{"formula": "AlHBr2* → AlHBr* + Br* on Al/Sc-terminated Al3Sc(111)", "xc": "rev-vdW-DF2", "remark": "this method missed its lab check; the saddle has no imaginary mode on a rigid slab; the saddle is mainly another motion than the bond's breaking", "activation energy from the adsorbed reactant [eV]": 0.08, "E_a,app (from the gas-phase reactant) [eV]": -1.84}
{"formula": "CH3OH(ads) → CH3O(ads) + H(ads) on Al-terminated Al3Ta(110)", "xc": "RPBE//rev-vdW-DF2", "activation energy from the adsorbed reactant [eV]": 0.59, "E_a,app (from the gas-phase reactant) [eV]": 0.30}
{"formula": "reaction Ru(C6H6)* → Ru* + C6H6* on Ru/Si-terminated CsCl-type RuSi(110)", "xc": "r²SCAN+rVV10//rev-vdW-DF2", "remark": "the same calculation in rev-vdW-DF2 missed its lab check; only an estimate, as no saddle converged", "activation energy from the adsorbed reactant [eV]": 1.85}
{"formula": "reaction Ti(N(CH3)2)(Cp)* → Ti(Cp)* + N(CH3)2* on Si/Ti-terminated C54-TiSi2(131) (axes a < b < c)", "xc": "optB88-vdW//rev-vdW-DF2", "remark": "the same calculation in rev-vdW-DF2 missed its lab check", "activation energy from the adsorbed reactant [eV]": 1.36}
{"formula": "the reaction Ru(C2H5)* → Ru(C2H4)* + H* on Ru(10-11)", "xc": "r²SCAN+rVV10//rev-vdW-DF2", "remark": "the same calculation in rev-vdW-DF2 missed its lab check; the barrier may be too low, as DFT didn't follow the whole path", "activation energy from the adsorbed reactant [eV]": 0.25}
{"formula": "SiH2I2(ads) → SiHI2(ads) + H(ads) on Si-terminated NiSi2(111)", "xc": "r²SCAN+rVV10//rev-vdW-DF2", "remark": "the same calculation in rev-vdW-DF2 missed its lab check", "activation energy from the adsorbed reactant [eV]": 0.77, "E_a,app (from the gas-phase reactant) [eV]": 0.23}
{"formula": "c-[C(CH3)(O)CHCHCHCHCH]* → CH3C(O)CHCHCHCHCH* on Mo(110)", "xc": "rev-vdW-DF2", "remark": "this method missed its lab check", "activation energy from the adsorbed reactant [eV]": 0.47}
{"formula": "reaction MoCp2* → Mo(Cp)* + (Cp)* on Si-terminated tetragonal MoSi2(112)", "xc": "optB88-vdW//rev-vdW-DF2", "remark": "the same calculation in rev-vdW-DF2 missed its lab check; the saddle is mainly another motion than the bond's breaking", "activation energy from the adsorbed reactant [eV]": 0.35}